{"compound": "Br-substituted H:Si(100)-(2×1) (5.1 Br/nm² replacing H, originally one H per dimer atom)", "system": "recoil ejection of SiBr from the surface, kick along the outward normal to the group SiBr as a whole, which has 3 Si-Si bonds to the surface and whose Si lies 2.08 Å below the highest atom, 1.18 nm² cell at 0 K, one trajectory after a recoil of 17.54 eV", "method": "r2SCAN molecular dynamics", "change in potential energy ΔU at t = 9.35 fs [eV]": 0.92, "change in potential energy ΔU at t = 19.14 fs [eV]": 2.72, "change in potential energy ΔU at t = 29.24 fs [eV]": 4.46, "change in potential energy ΔU at t = 39.75 fs [eV]": 5.53, "change in potential energy ΔU at t = 52.6 fs [eV]": 6.59, "change in potential energy ΔU at t = 64.23 fs [eV]": 7.56}
{"compound": "ferroelectric orthorhombic HfO2", "system": "vacancy–lanthanum complex (V_{O}–La_{Hf}), in its lowest form at each charge", "method": "HSE", "remark": "not checked against measurements", "acceptor ionization energy (-/0) [eV]": 4.61, "pressure coefficient of ε(0/-1) − E_V [meV/GPa]": 7, "pressure coefficient of E_C − ε(0/-1) [meV/GPa]": 2}
{"compound": "wurtzite AlN", "space_group": "P63mc", "system": "Si on Al's site next to interstitial N, charge +1, spin 1/2, about Cs symmetry, nucleus: Al with 4 N at 1.87 to 1.89 Å, 4.21 Å from the atom with the most spin, mean of 2 alike", "method": "HSE", "remark": "the sign means little, as η is near 1", "aluminum-27 nuclear quadrupole coupling eQV_zz/h [MHz]": 1.03, "EFG asymmetry parameter η": 0.93}
{"compound": "reaction Ru(Me-amd)2(CO)2* → Ru(CH3NC(CH3)NCH2)(Me-amd)(CO)2* + H* on Ru(10-15) precovered with 5.9 Si per nm²", "system": "1.69 nm² cell, Me-amd: N,N'-dimethylacetamidinate", "method": "harmonic transition-state theory on RPBE//rev-vdW-DF2", "remark": "an adsorbed state may be short-lived; may be too fast, as any rise to the separated fragments isn't counted; the reactant is unbound in this method, so this means little", "200 °C forward rate constant, log10(k/s⁻¹)": 7.0, "300 °C forward rate constant, log10(k/s⁻¹)": 8.2, "400 °C forward rate constant, log10(k/s⁻¹)": 9.0}
{"compound": "5L MoSe2 (AbA BcB AbA CaC AbA)", "system": "sites lettered from the bottom, anions in capitals", "method": "optB86b-vdW", "remark": "not checked against measurements", "atom-averaged electrostatic potential of layer 2 minus that of layer 1 (counting from the bottom) [mV]": -39.3, "atom-averaged electrostatic potential of layer 3 minus that of layer 2 (counting from the bottom) [mV]": 49.6, "atom-averaged electrostatic potential of layer 4 minus that of layer 3 (counting from the bottom) [mV]": 50.2, "atom-averaged electrostatic potential of layer 5 minus that of layer 4 (counting from the bottom) [mV]": -58.0}
{"compound": "Ta(CH3)3Cl2 + SiCl3 → Ta(CH3)3Cl + SiCl4 (abstraction, gas phase)", "method": "collision-limit rate theory on r2SCAN-D4//ωB97X-D3(BJ)", "remark": "not checked against measurements; no saddle was found, and the real rate may be far lower; a second search found a slower path, over a saddle; strong spin-orbit coupling is left out", "decadic logarithm of an upper limit on the reaction rate constant in cm³ per molecule per second at 100 °C in the high-pressure limit": -9.6, "decadic logarithm of an upper limit on the reaction rate constant in cm³ per molecule per second at 200 °C in the high-pressure limit": -9.6, "decadic logarithm of an upper limit on the reaction rate constant in cm³ per molecule per second at 300 °C in the high-pressure limit": -9.6, "decadic logarithm of an upper limit on the reaction rate constant in cm³ per molecule per second at 400 °C in the high-pressure limit": -9.5}
{"compound": "reaction Ti(CH3)2Cp2(g) + 3/4 N2H4(g) → TiN(s) + 2 CpH(g) + 1/12 N2(g) + 2 CH3(g) + 1/3 NH3(g)", "method": "optB88-vdW//rev-vdW-DF2", "remark": "this method missed its lab check, putting depositions too far uphill", "ZPE-uncorrected reaction energy (electronic energies only) [eV]": 1.12, "Gibbs reaction energy at 200 °C, all gases at 1 bar each [eV]": -1.25, "Gibbs reaction energy at 300 °C, all gases at 1 bar each [eV]": -1.66, "Gibbs reaction energy at 400 °C, all gases at 1 bar each [eV]": -2.07}
{"compound": "α-cristobalite SiO2(101) with 2.4 OSiMe3 and 2.4 OH per nm²", "system": "etch step (*O)Si(CH3)3 + HF(g) + H2O(g) → (*O)SiF(CH3)2 + CH4(g) + H2O(g) (HF replacing CH3, with H2O as the proton's relay), 1.63 nm² cell", "method": "transition-state theory on ωB97M-V//r2SCAN+rVV10 with a CCSD(T) cluster correction", "remark": "r2SCAN+rVV10 missed its lab check on barriers; a higher saddle may lie on the way", "log10 of the rate constant (s⁻¹) from the adsorbed state at 25 °C": -32.1, "log10 of the rate constant (s⁻¹) from the adsorbed state at 250 °C": -13.1, "log10 of the rate constant (s⁻¹) from the adsorbed state at 600 °C": -3.1}
{"compound": "wurtzite GaN", "space_group": "P63mc, #186", "system": "oxygen–manganese complex (O_{N}–Mn_{Ga}), charge +1, spin 2, about Cs symmetry, nucleus: Ga with 4 N at 1.94 to 1.98 Å, 3.13 Å from the atom with the most spin, mean of 2 alike", "method": "HSE", "remark": "the isotropic part lacks core polarization", "gallium-69 contact hyperfine constant [MHz]": 8.95, "Ga-69 dipolar hyperfine constant A_dip (A∥ = A_iso + 2A_dip) [MHz]": 0.64}
{"compound": "Si2N2O", "space_group": "Cmc21, #36", "system": "phosphorus–aluminum complex (P_{Si}–Al_{Si}), charge -1, spin 1/2, about C1 symmetry", "method": "r2SCAN on HSE06 geometries", "remark": "this charge is never the stable one", "spin population summed over all Al atoms [electrons]": 0.00, "spin population summed over all N atoms [electrons]": 0.30, "spin population summed over all O atoms [electrons]": 0.21, "spin population summed over all P atoms [electrons]": 0.44, "spin population summed over all Si atoms [electrons]": 0.05}
{"compound": "amorphous gallium zinc oxide with an atomic Ga:Zn ratio of 1:5", "system": "Zn atom (bonded to 4 O at 1.90 to 2.02 Å), defect-free, quenched sample 6", "method": "HSE06 on r2SCAN geometries", "remark": "such values missed their lab check; a learned potential made the glass", "⁶⁷Zn NMR quadrupolar coupling parameter C_Q [MHz]": 18.2}
{"compound": "bare β-Si3N4 (0001) surface", "system": "surface Si atom (bonded to 3 N, and to O of the adsorbate; 0.3 Å below the adsorbate-free surface's top heavy atom; Si-N 1.62 to 1.79 Å, Si-adsorbate O 1.75 Å) beside intact adsorbed Si(OEt)4, coverage 0.67 per nm²", "method": "PBEsol ΔSCF on r2SCAN+rVV10 geometries", "remark": "its lab check passed, but had no case like this; the surface is metastable, as it has a lower form; partly dissociated, with a bond stretched by over 18%", "BE(Si 2p3/2) relative to E_vac of the surface prior to adsorption (single-line experimental calibration) [eV]": 107.04, "silicon 2p3/2 core-electron binding energy shift (ΔCEBE) from the same level in the substrate [eV]": 0.32}
{"compound": "an N vacancy near the interface of SiO2 on GaN(1-100)", "system": "3.3 Å into the GaN from interface 1, at a site bonded to 4 Ga", "method": "HSE", "remark": "one site in one model; this method missed its lab check", "mass-weighted displacement ΔQ between charge states +3 and +1 [amu^½ Å]": 7.9}
{"compound": "O-substituted two-Si-backed N dangling bond in the interface region of Si3N4 on Si(001)", "system": "0.4 Å into the amorphous Si3N4 from interface 1", "method": "HISS", "remark": "one site in one model; shallow levels aren't counted", "thermodynamically stable charge state across the entire band gap of Si [e]": 0.00}
{"compound": "Zn_Zr defect 4.6 Å beneath the Si-terminated (021) surface of ZrSi2", "system": "axes c < a < b, Zn relaxes off the site", "method": "BEEF-vdW on rescaled rev-vdW-DF2 geometries", "remark": "the same calculation in rev-vdW-DF2 missed its lab check on pure metals", "substitution energy E_sub (Zn on the Zr site, elemental solid reference states) [eV]": 4.08}
{"compound": "RuAl", "space_group": "Pm-3m, #221", "system": "Ru randomly substituted for Al, 11.8 per 100 lattice sites, or 24% of the Al sites, begun with parallel moments", "method": "GGA-PBEsol", "root-mean-square displacement of atoms from their ideal lattice positions [Å]": 0.11, "peak principal strain w.r.t. the perfect crystal of equal volume, any cell, error up to 2 percentage points [%]": 0.4}
{"compound": "amorphous In-Ga oxide (In:Ga = 1:1)", "system": "nearest metal to an H on metal at an O vacancy holding one H (charge +1)", "method": "LAK ΔSCF on r2SCAN geometries", "remark": "not checked against measurements; a learned potential made the glass; some sites include a lasting rearrangement of the glass", "1σ of the Ga 2p CLS (N = 17 sites with Ga as that atom) [eV]": 0.29}
{"compound": "amorphous Ga-Zn oxide (Ga:Zn = 1:2)", "system": "Zn atom (bonded to 4 O; 3.40 Å from the defect) at an O vacancy holding one H (charge +1; as H on metal; the missing O was bonded to 1 Ga and 2 Zn; nearest metals Ga at 1.7 Å, Zn at 1.9 Å, Zn at 3.3 Å, Zn at 3.3 Å and Ga at 3.3 Å)", "method": "r²SCAN", "remark": "such values missed their lab check; a learned potential made the glass", "⁶⁷Zn NMR quadrupolar coupling parameter C_Q [MHz]": 13.2, "EFG asymmetry parameter η": 0.64}
{"compound": "amorphous phase of In-Ga-Zn-O with 3:2:1 cation stoichiometry", "system": "O atom (neighbours Ga at 1.81 Å (which has 4 O), Zn at 2.00 Å (4 O), In at 2.08 Å (5 O); 2.46 Å from the defect) at an O vacancy (charge +2; the missing O was bonded to 1 In, 1 Ga and 1 Zn; nearest metals In at 2.2 Å, Ga at 2.5 Å, Zn at 2.7 Å, Zn at 2.7 Å and In at 3.5 Å)", "method": "r²SCAN", "remark": "such values missed their lab check; a learned potential made the glass", "oxygen-17 quadrupolar coupling C_Q [MHz]": 5.17, "EFG asymmetry parameter η": 0.29}
{"compound": "near-interface Si dangling bond (back bonds: 2 Si, 1 O) in HfSiO4 on Si(001)", "system": "0.7 Å into the Si from interface 1, the upper (001) face of Si against HfSiO4, total charge -1, reaction: Si-H → H in one of that atom's back bonds", "method": "HISS + transition-state theory with a kT/h prefactor", "remark": "one path at one site in one model; a carrier stays in the bands, so the reacting atoms have another charge; the same calculation in HSE06 missed its lab check", "common logarithm of the forward rate coefficient in s⁻¹, with zero-point correction, at 125 °C": -14.7, "common logarithm of the forward rate coefficient in s⁻¹, with zero-point correction, at 400 °C": -3.2}
{"compound": "PtCoO2", "space_group": "R-3m, #166", "system": "delafossite structure, in shear on (0001) along [01-10], other stresses relaxed", "method": "r²SCAN", "remark": "this method missed its lab check", "ideal shear strength τ_max (first peak of true stress vs. strain) [GPa]": 33.4, "theoretical shear strength normalised by the shear modulus": 0.391}
{"compound": "stack of two α-In2Se3-type In2S3 quintuple layers in the AcBbA BcCaB configuration with their tetrahedrally coordinated sides toward the van der Waals gap", "system": "at +2% biaxial strain, sites lettered from the bottom, anions in capitals", "method": "rev-vdW-DF2 with spin-orbit coupling", "remark": "not checked against measurements; a layer's own planes slip at some shifts, so it may keep its form only by symmetry", "valence band maximum at 0.35 of the way from Γ to M relative to the upper vacuum level [eV]": -7.222, "contribution of layer 1 from the bottom to the valence band maximum [%]": 100, "contribution of layer 2 from the bottom to the valence band maximum [%]": 0.00, "conduction band minimum at Γ relative to the top vacuum level [eV]": -6.408, "contribution of layer 1 from the bottom to the conduction band minimum [%]": 46, "contribution of layer 2 from the bottom to the conduction band minimum [%]": 54}
{"compound": "interstitial hydrogen in amorphous SnO2", "system": "mean over sites", "method": "HSE06 (relaxed in HSE06) + transition-state theory with r2SCAN prefactors", "remark": "a learned potential made the glass; not checked against measurements; only 4 of 18 sites gave a value; in r2SCAN it would probably ionise first at some sites; a larger cell would probably lower r2SCAN's barrier at some sites", "common logarithm of the jump frequency in s⁻¹, lowest-barrier step from H on a metal to a hydroxyl group, charge -1, 100 °C": 4.2, "common logarithm of the jump frequency in s⁻¹, lowest-barrier step from H on a metal to a hydroxyl group, charge -1, 250 °C": 6.8, "common logarithm of the jump frequency in s⁻¹, lowest-barrier step from H on a metal to a hydroxyl group, charge -1, 400 °C": 8.3}
{"compound": "H2O adsorbed on Rh(211) precovered with 2.8 CH2CHCH2 per nm²", "system": "1.07 nm² cell", "method": "rev-vdW-DF2", "closest O(ads)–Rh(surf) contact [Å]": 2.33, "O–H bond length in the adsorbate [Å]": 0.99}